Task: estimate the rev-vdW-DF2 result for an ordered monolayer of the thiol C6H6S (R-SH → RS* + ½ H2, R = phenyl) on bare Ti(0001) (remark: this kind of calculation missed its lab check; r2SCAN+rVV10's magnetism here may be an artefact; at one density or more, a ring has leant over, and binds through its carbons; at one density or more, without spin, though the layer may be magnetic; at one density or more, a packing with broken molecules is lower, so the layer may not last).
Answer: optimal packing density among 3.37, 3.85 and 4.49 (lowest energy per molecule) 3.85 molecules/nm²

Q: What does optB88-vdW on rev-vdW-DF2 geometries give for an ordered monolayer of the carboxylic acid C5H10O2 (R-COOH → RCOO* + H*, R = butyl, H* on a surface anion) on clean rutile TiO2(110) (remark: this kind of calculation missed its lab check; sensitive to the slab's thickness; at one density or more, not every molecule is bonded to the surface; at one density or more, protons moved, so the layer isn't quite the equation's product)?
A: The optimal packing density among 2.61, 3.49 and 5.23 (lowest energy per molecule) is 2.61 molecules/nm².

Q: What does r2SCAN+rVV10 on rev-vdW-DF2 geometries give for an ordered monolayer of the amine C4H11N (R-NH2 → RNH2*, R = butyl) on bare TiN(100) surface (remark: this kind of calculation missed its lab check)?
A: The optimal packing density among 3.2, 3.74 and 4.48 (lowest energy per molecule) is 3.20 molecules/nm².

Q: What does r2SCAN+rVV10 on rev-vdW-DF2 geometries give for an ordered monolayer of the carboxylic acid C12H24O3 (R-COOH → RCOO* + ½ H2, R = 11-hydroxyundecyl) on adsorbate-free Al(111) surface (remark: this kind of calculation missed its lab check)?
A: The optimal packing density among 3.63, 4.15 and 4.84 (lowest energy per molecule) is 4.84 molecules/nm².

Task: estimate the rev-vdW-DF2 result for an ordered monolayer of the thiol C18H38S (R-SH → RS* + H*, R = octadecyl, H* on a surface anion) on bare tetragonal SrTiO3(001), TiO2-ended (remark: this kind of calculation missed its lab check; at one density or more, protons moved, so the layer isn't quite the equation's product).
Answer: preferred areal density based on per-molecule energy (3.3 versus 4.95) 4.95 molecules/nm²

Q: What does rev-vdW-DF2 give for an ordered monolayer of the phosphonic acid C12H24F3O3P (R-PO(OH)2 → RPO3H* + ½ H2, R = 12,12,12-trifluorododecyl) on adsorbate-free Au(111) surface (remark: this kind of calculation missed its lab check; without the herringbone reconstruction)?
A: The optimal packing density among 3.43, 3.92 and 4.58 (lowest energy per molecule) is 4.58 molecules/nm².

Task: estimate the optB88-vdW on rev-vdW-DF2 geometries result for an ordered monolayer of the amine C4H11N (R-NH2 → RNH2*, R = butyl) on bare TiC(100) (remark: this kind of calculation missed its lab check).
Answer: optimal packing density among 3.57, 4.29 and 5.36 (lowest energy per molecule) 3.57 molecules/nm²

Task: estimate the r2SCAN+rVV10 on rev-vdW-DF2 geometries result for an ordered monolayer of the silanetriol C10H7F17O3Si (O-H* + R-Si(OH)3 → O-Si(OH)2R* + H2O, R = 1H,1H,2H,2H-perfluorodecyl) on hydroxylated wurtzite ZnO(0001), with 5.6 bridging OH per nm² (remark: this kind of calculation missed its lab check; the polar slab has an unscreened field; the silanes aren't cross-linked; at one density or more, protons moved, so the layer isn't quite the equation's product; at one density or more, includes a rearrangement of the surface).
Answer: optimal packing density among 2.22, 2.77 and 3.7 (lowest energy per molecule) 2.77 molecules/nm²

Task: estimate the BEEF-vdW on rev-vdW-DF2 geometries result for an ordered monolayer of the phosphonic acid C7H9O3P (R-PO(OH)2 → RPO3H* + ½ H2, R = benzyl) on bare RuAl(110) surface (remark: this kind of calculation missed its lab check; r2SCAN+rVV10's magnetism here may be an artefact).
Answer: preferred areal density based on per-molecule energy (3.19 versus 3.99) 3.99 molecules/nm²

Q: What does optB88-vdW on rev-vdW-DF2 geometries give for an ordered monolayer of the amine C4H11N (R-NH2 → RNH2*, R = butyl) on adsorbate-free Pd(111) surface (remark: this kind of calculation missed its lab check; r2SCAN+rVV10's magnetism here may be an artefact)?
A: The optimal packing density among 3.81, 4.36 and 5.09 (lowest energy per molecule) is 3.81 molecules/nm².

Q: What does BEEF-vdW on rev-vdW-DF2 geometries give for an ordered monolayer of the carboxylic acid C13H23F3O2 (R-COOH → RCOO* + H*, R = 12,12,12-trifluorododecyl, H* on a surface anion) on clean rutile SnO2(110) (remark: this kind of calculation missed its lab check; sensitive to the slab's thickness; at one density or more, not every molecule is bonded to the surface; at one density or more, protons moved, so the layer isn't quite the equation's product)?
A: The optimal packing density among 2.33, 3.11 and 4.66 (lowest energy per molecule) is 2.33 molecules/nm².

Task: estimate the rev-vdW-DF2 result for an ordered monolayer of the alcohol C10H5F17O (R-OH → RO* + H*, R = 1H,1H,2H,2H-perfluorodecyl, H* on a surface anion) on bare (1-102)-oriented α-Al2O3 substrate (remark: this kind of calculation missed its lab check).
Answer: optimal packing density among 2.05, 2.74 and 3.08 (lowest energy per molecule) 2.05 molecules/nm²

Q: What does r2SCAN+rVV10 on rev-vdW-DF2 geometries give for an ordered monolayer of the phosphonic acid C6H2F5O3P (R-PO(OH)2 → RPO3H* + ½ H2, R = pentafluorophenyl) on adsorbate-free Ag(111) surface (remark: this kind of calculation missed its lab check)?
A: The optimal packing density among 2.78, 3.47 and 3.97 (lowest energy per molecule) is 3.97 molecules/nm².

Task: estimate the BEEF-vdW on rev-vdW-DF2 geometries result for an ordered monolayer of the thiol C10H5F17S (R-SH → RS* + H*, R = 1H,1H,2H,2H-perfluorodecyl, H* on a surface anion) on bare GaN(10-10) surface (remark: this kind of calculation missed its lab check).
Answer: optimal packing density among 2.03, 2.43 and 3.04 (lowest energy per molecule) 3.04 molecules/nm²

Task: estimate the optB88-vdW on rev-vdW-DF2 geometries result for an ordered monolayer of C6H6O (R-OH → RO* + ½ H2, R = phenyl) on adsorbate-free Ru(0001) surface (remark: this kind of calculation missed its lab check; at one density or more, a ring has leant over, and binds through its carbons).
Answer: optimal packing density among 3.17, 3.97 and 4.54 (lowest energy per molecule) 3.97 molecules/nm²

Q: What does optB88-vdW on rev-vdW-DF2 geometries give for an ordered monolayer of the phosphonic acid C11H23O3P (R-PO(OH)2 → RPO3H* + H*, R = undec-10-enyl, H* on a surface anion) on bare monoclinic HfO2(001) (remark: this kind of calculation missed its lab check; at one density or more, includes a rearrangement of the surface; at one density or more, protons moved, so the layer isn't quite the equation's product)?
A: The preferred areal density based on per-molecule energy (2.53 versus 3.79) is 2.53 molecules/nm².